Crystal, Case, Theory, Remark, Shift in adsorption energy vs. the clean surface (positive if weaker) [eV]
CHOH adsorbed on Mo(110) precovered with 6.2 O per nm², 1.12 nm² cell, RPBE//rev-vdW-DF2, the same calculation in rev-vdW-DF2 missed its lab check on clean surfaces; an adsorbed state may be short-lived, 0.46